{"formula": "Ag3Cd", "sg": "P6_3/mmc", "case": "neutral vacant Ag site, Ag-rich case, periodic cell with 24 atoms", "xc": "r2SCAN+D3(BJ)", "remark": "doubtful: it includes the strain energy of another functional's geometry", "formation enthalpy [eV]": 0.80}
{"formula": "InGaN2", "sg": "P4/mmm", "xc": "PW91", "remark": "doubtful", "DOS within ~0.4 eV of EF [states/eV per atom]": 0.090}
{"formula": "Ga6Te3Se2S", "case": "sheet", "xc": "hybrid DFT (HSE06)", "remark": "doubtful: it includes the strain energy of another functional's geometry", "mixing energy relative to isostructural Ga2TeSe and Ga2TeS sheets [meV atom⁻¹]": -1.906}
{"formula": "In6Ga2Se5S3", "sg": "Pm", "case": "Br-on-Se substitution (site 1 of 5), 10% Br-doped", "xc": "PBE+D3(BJ)", "length of lattice vector a [angstrom]": 6.786, "b lattice parameter [angstrom]": 3.922, "cell length c [angstrom]": 16.37, "avg. dopant–NN distance (3 neighbors) [angstrom]": 2.776, "change in cell volume per atom [%]": 1.075}
{"formula": "ZrTaC2", "sg": "R-3m", "xc": "DFT (PBEsol)", "length of lattice vector a [angstrom]": 3.210, "cell length c [angstrom]": 15.82}
{"formula": "rhombohedral Sb", "sg": "R-3m", "xc": "DFT (PBE)", "DOS within ~0.4 eV of EF [states/eV per atom]": 0.211}
{"formula": "SnSi5Ge6", "sg": "Pmm2", "case": "neutral Sn-on-Ge antisite defect (site 4 of 4), 24-site supercell, all Δμ = 0 relative to the elemental phases", "xc": "DFT (PBE)", "remark": "doubtful: it includes the strain energy of another functional's geometry", "formation enthalpy [eV]": 0.58}
{"formula": "Mn2S3O", "sg": "Pmn2_1", "xc": "DFT (PBEsol)", "remark": "not the ground state", "average distance from S to its 3 nearest neighbors [angstrom]": 2.289}
{"formula": "Mg2Cd3Zn3O8", "sg": "P3m1", "case": "Au substituting for Mg (site 2 of 2), 25% Au", "xc": "DFT (PBEsol)", "length of lattice vector a [angstrom]": 3.339, "cell length c [angstrom]": 22.49, "avg. dopant–NN distance (4 neighbors) [angstrom]": 2.326, "change in cell volume per atom [%]": 1.381}
{"formula": "NaLi3Cl4", "sg": "Pm-3m", "xc": "DFT (PBE)", "highest Γ-point phonon frequency of the simulation cell [cm-1]": 269.2, "mixing energy relative to NaCl and LiCl in the Fm-3m structure [meV atom⁻¹]": 33.24}
{"formula": "TaWS4", "sg": "Pmma", "xc": "PBE+D3(BJ)", "DOS within ~0.4 eV of EF [states/eV per atom]": 0.404}
{"formula": "WMoS4", "case": "sheet", "xc": "DFT (PBE)", "electron affinity [eV]": 4.14}